Calculated properties

[SevenNet-l3i5 (machine-learned potential)] Hf6CoNi3Si6 in Cm: shear sound speed (polycrystalline) = 2.550 km/s, elastic Debye temperature θD = 343.3 K
[PBE] Cd4Te3S in P-43m: shear sound speed (polycrystalline) = 1.591 km/s, elastic Debye temperature θD = 165.1 K